Simulation summary

Task: estimate the r2SCAN meta-GGA result for gold(I) chloride (AuCl) (I41/amd).
Answer: heat of formation -0.32 eV/atom
In experiments on AuCl (I41/amd), the formation enthalpy is -35.2 kJ/mol (298 K).

Q: What does DFT (PBE) give for NaLiCoAlO4 (Cm)?
A: The heat of formation is -1.99 eV/atom.

Q: What does r2SCAN meta-GGA give for a (001) slab of hafnium germanate (HfGeO4) (I41/a) (film thickness 10.6 Å) (remark: doubtful: it includes the strain energy of another functional's geometry)?
A: The γ_surf is 1.24 J/m².

Task: estimate the DFT (PBEsol) result for In substituting for Ti (site 2 of 2) in HfWTi2O8 (Cmm2) (1 in 4).
Answer: net μ_spin per cell 0.627 μ_B

Q: What does DFT (PBEsol) give for Zn2AsBr (P2)?
A: The average volume per atom is 22.5 Å³/atom.

Q: What does DFT (PBEsol) give for a neutral Si-site vacancy (V(Si)) (next to 4 Ni, 2 Pt and 2 Si) in Pt2Ni2GeSi3 (Pm) (supercell of 32 atoms)?
A: The electronic DOS in a window of about ±0.4 eV centered on the Fermi energy is 0.269 states/eV per atom.

Task: estimate the DFT (PBEsol) result for Co at a substitutional site (Co(Mn)) in manganese (Mn) (Fm-3m) (1 in every 27 substituted) (remark: doubtful).
Answer: lattice parameter along the a axis 3.457 Å, average distance from the dopant site to its 12 nearest neighbors 2.439 Å and lattice volume change on a per-atom basis -0.236 %

Task: estimate the DFT-LDA result for ThCr2Si2-type LaPd2As2(100) surface (film thickness 6.4 Å).
Answer: calculated VBM–CBM gap 0.00 eV
Experiment gives bulk LaPd2As2 (ThCr2Si2 type, collapsed tetragonal, I4/mmm) a band gap of 0 eV (a metal, no gap).

Q: What does MACE-MPA-0 (machine-learned potential) give for LiAgI2O6 (P3)?
A: The maximum zone-centre vibrational frequency of the computational cell is 733.0 cm-1.

Task: estimate the r2SCAN meta-GGA result for Ga3P2As(11-20) surface (P3m1) (film thickness 5.8 Å) (remark: doubtful: it includes the strain energy of another functional's geometry).
Answer: γ_surf 0.88 J/m²

Task: estimate the TPSS result for Zn substituting for Al in NiAl2 (I4/mmm) (1 in 18) (remark: doubtful: it includes the strain energy of another functional's geometry).
Answer: energy of substitution -0.11 eV

Q: What does DFT (PBE) give for ZrTiSnSiO8 (I-4m2)?
A: The static relative permittivity is 54.3.